When orthorhombic CdHgS2 (space group Cmmm, No. 65) is calculated with r2SCAN, the average distance from Cd to its 4 nearest neighbors is 2.555 Å. We ran vdW-DF2 on a Ca_i^0 center in orthorhombic Ca2IrO4 (space group Cmmm, No. 65) (28-atom cell, chemical potentials of the pure elements) (remark: doubtful: it includes the strain energy of another functional's geometry) and found that its formation energy E_f is -4.41 eV. When monoclinic HfMoSn3Se10 (space group Cm, No. 8) is calculated with rVV10, the volume per atom is 25.8 Å³/atom. When a Sr_K center (9-fold site) in tetragonal K3Ni2F7 (space group I4/mmm, No. 139) (1 in every 6 substituted) is calculated with r²SCAN+rVV10 (remark: not the ground state), the total magnetic moment per cell is 7 Bohr magnetons and the max. atomic spin moment ms is 1.621 Bohr magnetons. When a Hf_Zr center in tetragonal ZrPdAg (space group P4/nmm, No. 129) (1 in every 8 substituted) is calculated with HSE06, the mean density of states in a window of roughly ±0.4 eV centred on EF is 0.459 states/eV per atom. We ran LDA on monoclinic La2Ir2Al2Ga (space group C2/m, No. 12) and found that its calculated band gap Eg is 0.00 eV. When triclinic Ga4Te5Se (space group P1, No. 1) is calculated with OFR2 (remark: doubtful: it includes the strain energy of another functional's geometry), the enthalpy of mixing ΔH_mix from the Cc end members Ga2Se3 and Ga2Te3 is 4.491 meV atom⁻¹. We ran GAM on a P_Se center (site 4 of 4) in monoclinic Pb5Sn2Se7 (space group C2/m, No. 12) (1 in every 14 substituted) (remark: doubtful: the cells may differ in a second way, such as a distortion that only some of them made, so their differences needn't come from the stated change) and found that its substitutional energy is 1.71 eV. When a (110)-oriented cubic MgYPdAg surface (space group F-43m, No. 216) (t_film = 12.0 Å) is calculated with r²SCAN+D3(BJ), the mean density of states in a window of roughly ±0.2 eV centred on EF is 0.623 states/eV per atom. When a (11-20)-oriented rhombohedral NaScS2 surface (space group R-3m, No. 166) (t_film = 3.7 Å) is calculated with PBEsol, the ionisation energy is 5.86 eV. When a V_O^0 center (site 2 of 5) in monoclinic Lu2AlNbO7 (space group Cm, No. 8) (33-atom cell, chemical potentials of the pure elements) is calculated with vdW-DF2 (remark: doubtful: it includes the strain energy of another functional's geometry), the formation energy E_f is 6.90 eV. We ran r²SCAN+D3(BJ)-ATM on a (100)-oriented tetragonal La2Y2Ge2O surface (space group I4/mmm, No. 139) (t_film = 11.3 Å) and found that its electron work function is 2.97 eV. When a V_Cr^0 center in tetragonal NaLi2CrO4 (space group I-42m, No. 121) (calculated in a cell of 32 atoms) is calculated with HSE06 (remark: doubtful: the run may have ended in a false, metastable or unconverged electronic or spin state), the calculated largest Eg near the Fermi energy is 0.774 eV, the calculated occupied-unoccupied gap is 0.099 eV and the total magnetic moment per cell is 4 Bohr magnetons. When a Cd_In center (site 1 of 3) in tetragonal IrIn6 (space group P4/mmm, No. 123) (1 in every 24 substituted) is calculated with rev-vdW-DF2, the mean density of states in a window of roughly ±0.4 eV centred on EF is 0.444 states/eV per atom. We ran HSE06 on a (010)-oriented monoclinic K2Cd3SnP4 surface (space group Cm, No. 8) (t_film = 4.3 Å) and found that its electron affinity is 2.17 eV. We ran rev-vdW-DF2 on trigonal ZrPtSe2Te2 (space group P3m1, No. 156) and found that its mean density of states in a window of roughly ±0.4 eV centred on EF is 0.252 states/eV per atom.